With r2SCAN, we obtain for ordered Ba0.5Sr0.5Ag5 (Pmmm) an interband ε2 (0.5 eV) of 53, an interband ε2 (0.75 eV) of 28, an interband ε2 (1 eV) of 21, an interband ε2 (1.25 eV) of 16, an interband ε2 (1.5 eV) of 14 and an interband ε2 (2 eV) of 6.7. With r2SCAN+rVV10, we obtain for ordered K0.5Li0.5Se (I-42d) an interband ε2 (0.5 eV) of 0.36, an interband ε2 (0.75 eV) of 0.10, an interband ε2 (1 eV) of 0.08, an interband ε2 (1.25 eV) of 0.24, an interband ε2 (1.5 eV) of 0.24 and an interband ε2 (2 eV) of 0.19.